## GeNbSn$_4$Th$_3$ in P$\bar{3}$1m, trigonal
DFT (r2SCAN) results
mass per unit volume: 9.51 g/cm3
formation energy with respect to competing phases: 68 meV/atom
crystal binding energy relative to isolated atoms: 5.13 eV per atom
Fermi-level density of states: 0.50 per eV per atom

## Ir$_3$Th$_7$ in P6$_3$mc, hexagonal
DFT (r2SCAN) results
mass per unit volume: 13.18 g/cm3
formation energy with respect to competing phases: -50 meV/atom
crystal binding energy relative to isolated atoms: 7.00 eV per atom
Fermi-level density of states: 1.06 per eV per atom

## AgF$_4$MoO$_2$ in C2/m, monoclinic
r²SCAN+U results
mass per unit volume: 4.27 g/cm3

## Hf2RhCu in Fm-3m
DFT (r2SCAN) results
mass per unit volume: 12.75 g/cm3
crystal binding energy relative to isolated atoms: 6.00 eV per atom
Fermi-level density of states: 0.73 per eV per atom

## CsCrCl3 in Cmcm
r²SCAN+U results
mass per unit volume: 3.37 g/cm3
formation energy with respect to competing phases: 13 meV/atom

## Br$_3$C$_8$Gd$_8$ in Pmm2, orthorhombic
DFT (r2SCAN) results
mass per unit volume: 6.89 g/cm3
crystal binding energy relative to isolated atoms: 5.89 eV per atom
Fermi-level density of states: 0.24 per eV per atom

## Br$_2$Ca$_3$Fe$_2$O$_4$ in I4/mmm, tetragonal
r²SCAN+rVV10 results
mass per unit volume: 4.36 g/cm3
formation energy with respect to competing phases: 55 meV/atom
crystal binding energy relative to isolated atoms: 5.12 eV per atom

## tungstia in P6, hexagonal
DFT (r2SCAN) results
mass per unit volume: 4.79 g/cm3
formation energy with respect to competing phases: 59 meV/atom
crystal binding energy relative to isolated atoms: 6.38 eV per atom
experiment: WO3 (P21/c): density 7.16 g/cm³ (specific gravity), cohesive energy 2439.8 kJ/mol (enthalpy of atomisation at 298.15 K)

## Si6O11Cl2 in Fmm2
DFT (PBE) results
mass per unit volume: 1.88 g/cm3
formation energy with respect to competing phases: 17 meV/atom
crystal binding energy relative to isolated atoms: 5.97 eV per atom

## ClMn$_2$N in Pna2$_1$, orthorhombic
DFT (PBE) results
mass per unit volume: 3.99 g/cm3
formation energy with respect to competing phases: 239 meV/atom
crystal binding energy relative to isolated atoms: 3.99 eV per atom

## MnO$_3$V in Cc, monoclinic
r²SCAN+U results
mass per unit volume: 4.92 g/cm3

## Al$_4$Ir$_3$Si$_3$ in Im$\bar{3}$m, cubic
DFT (PBE) results
mass per unit volume: 7.90 g/cm3
formation energy with respect to competing phases: 155 meV/atom
crystal binding energy relative to isolated atoms: 5.43 eV per atom
Fermi-level density of states: 0.49 per eV per atom

## Pd$_2$Si$_2$Zr in I4/mmm, tetragonal
DFT (r2SCAN) results
mass per unit volume: 7.57 g/cm3
formation energy with respect to competing phases: 15 meV/atom
crystal binding energy relative to isolated atoms: 5.46 eV per atom
Fermi-level density of states: 0.46 per eV per atom

## wulfenite (lead molybdenum oxide)
r²SCAN+rVV10 results
mass per unit volume: 6.92 g/cm3
formation energy with respect to competing phases: -95 meV/atom
crystal binding energy relative to isolated atoms: 5.42 eV per atom
experiment: density 6.95 g/cm³ (tetragonal 4/m, single crystal)

## LiPt2Se3 in R-3m
DFT (r2SCAN) results
mass per unit volume: 7.90 g/cm3
formation energy with respect to competing phases: 53 meV/atom
crystal binding energy relative to isolated atoms: 4.04 eV per atom

## Sr4Ru3O12 in R-3
DFT (r2SCAN) results
mass per unit volume: 5.93 g/cm3
formation energy with respect to competing phases: -3 meV/atom
crystal binding energy relative to isolated atoms: 5.23 eV per atom
Fermi-level density of states: 0.37 per eV per atom